Calculated properties

We ran r2SCAN+rVV10 on BaSn2Bi2 (R-3m) and found that its absorption of a small sphere in water (400 to 700 nm) is 7.8 μm²/μm³ and its absorption of a small sphere in water (700 to 1350 nm) is 2.5 μm²/μm³.

When CuRuO(AsO4) (P-1) is calculated with DFT (r2SCAN), the shear modulus is 56.1 GPa, the Young's modulus is 148 GPa, the Poisson ratio is 0.32, the density is 5.95 g/cm³, the hydrostatic bulk modulus is 128 GPa and the universal anisotropy index is 0.90.